[r2SCAN meta-GGA] half-Heusler ThRhSb: mean atomic volume = 25.1 Å3/atom
[r2SCAN meta-GGA] tetragonal SrEuCl2F2 [P4/nmm]: total magnetic moment per atom = 1.17 μ_B/atom
[G0W0 from r2SCAN, before the exciton] orthorhombic CdInCl3 [Pnma]: calculated QP gap E_g (G₀W₀, no e–h interaction) = 3.99 eV
[r2SCAN+rVV10] cubic In2TeCl6 [Fm-3m]: density = 3.79 g/cm3, formation energy ΔE_cp relative to the most competing phases = 398 meV/atom, cohesive energy of the solid = 2.64 eV atom⁻¹
[r2SCAN meta-GGA] monoclinic Ra3BaSi2O4 [P21/m], treated as non-magnetic: density = 6.43 g/cm3, cohesive energy of the solid = 5.01 eV atom⁻¹
[the learned potential PET-OMATPES, at its own relaxed structure and not DFT's] orthorhombic Cs4Pu3O12 [Immm]: mean atomic volume of the MLFF-optimized structure = 21.36 Å3/atom, E_f (MLIP energies, MLIP-relaxed geometries) = -2.420 eV atom⁻¹, machine-learned force field energy above the hull of competing phases at MLFF-optimised geometries = 37 meV/atom
[r2SCAN meta-GGA] Zr4Ti5Al3 [P-6m2]: formation energy = -0.23 eV atom⁻¹
[r2SCAN meta-GGA] CdCr8Ge3S16 [P-4m2]: density = 3.83 g/cm3, formation energy ΔE_cp relative to the most competing phases = 64 meV/atom, cohesive energy of the solid = 3.95 eV atom⁻¹, Fermi-level density of states = 0.24 per eV per atom
[HSE06 hybrid DFT] trigonal NeTl2Ca3O4 [P-3m1]: calculated bandgap = 2.74 eV
[r2SCAN meta-GGA] rhombohedral Sr4MgRe2O12 [R-3m]: mean atomic volume = 12.5 Å3/atom
[r2SCANh] trigonal barium magnesium tantalate [P-3m1]: calculated minimum direct energy gap = 4.92 eV, calculated band gap with SOC = 4.66 eV, density = 7.65 g/cm3, formation energy ΔE_cp relative to the most competing phases = -70 meV/atom [experiment: density = 7.637 g/cm³ (perovskite, theoretical density from lattice constants)]
[r2SCAN meta-GGA] hexagonal Nb2FeC [P63/mmc], treated as non-magnetic: formation energy = -0.03 eV atom⁻¹
[r2SCAN+U] orthorhombic Na2CrO3 [Cmcm]: mean atomic volume = 14.3 Å3/atom
[r2SCAN meta-GGA] rhombohedral NaSrFe2O6 [R3]: density = 4.55 g/cm3, formation energy ΔE_cp relative to the most competing phases = 80 meV/atom, cohesive energy of the solid = 4.74 eV atom⁻¹
[r2SCAN meta-GGA] Nb2VRe [Fm-3m]: B_0 = 208 GPa
[r2SCAN meta-GGA] FeRuAl2 [Fm-3m], no spin: density = 7.02 g/cm3, cohesive energy of the solid = 4.91 eV atom⁻¹, Fermi-level density of states = 1.114 per eV per atom
[r2SCAN meta-GGA] cubic CaMgAu2 [Fm-3m]: formation energy = -0.68 eV atom⁻¹
[HSE06 hybrid DFT] orthorhombic Na2MgI4 [Pnma]: calculated bandgap = 4.74 eV
[PBEsol, harmonic] orthorhombic Li7Rh [Pmna]: lowest zone-centre optic phonon wavenumber calculated with PBEsol (negative when imaginary) = 51 cm^-1, ω_max(Γ) (PBEsol, no NAC) = 450 cm^-1, PBEsol frequency of the softest cell-doubling mode (negative values denote imaginary modes) = 32 cm^-1, largest imaginary phonon frequency from PBEsol (shown as negative, 0 if none) = 0 cm^-1, maximum phonon frequency (PBEsol) = 455 cm^-1, mean vibrational frequency calculated with the PBEsol functional = 253 cm^-1
[DFT (PBE)] hexagonal CsTaS3 [P63mc]: total magnetic moment per atom = 0.00 μ_B/atom
[r2SCAN meta-GGA] tetragonal Ce3Ni2B2N3 [I4/mmm], treated as non-magnetic: B_0 = 180 GPa
[r2SCAN+rVV10] hexagonal tellurium trioxide [P6322]: formation energy = -0.95 eV atom⁻¹ [experiment: TeO3 (R-3c): formation enthalpy = -352 kJ/mol, or -0.911 eV/atom]
[r2SCAN+rVV10] monoclinic W10Si20N40Se3 [C2]: density = 6.00 g/cm3, cohesive energy of the solid = 6.32 eV atom⁻¹
[the Bethe-Salpeter equation (on r2SCAN's bands)] trigonal Rb2AgBiI6 [P-3], gap: HSE06: lowest singlet exciton binding energy from the Bethe–Salpeter equation = 0.545 eV, E(first bright exciton) − E(S_1) = 0.000 meV, total oscillator strength per unit volume of the lowest-energy bright exciton = 0.51 per nm³, f_osc (first bright exciton, optimal polarization) = 0.8 per nm³, singlet–triplet exchange splitting of the lowest exciton = 123.5 meV